When MgBaS2O8 (R-3, #148) (+1.2% equibiaxial strain in (10-10)) is calculated with r²SCAN, the ε(0) is 7.8.

We ran r²SCAN on rhombohedral TaBiBa2O6 (remark: doubtful: two programs disagree under PBEsol) and found that its ε(0) is 114.9.

We ran r²SCAN on Lu3Li2NaS6 (C2/m, #12) and found that its ε(0) is 17.7.

When Cd2ZnMgTe2Se2 (Cm, #8) is calculated with r²SCAN, the ε(0) is 9.7.